According to PET-OMat-S+D3(BJ) (machine-learned potential), monoclinic In2GaSe3 (C2/m, monoclinic) (remark: without LO-TO splitting) has a top zone-centre optical mode of 242 cm-1.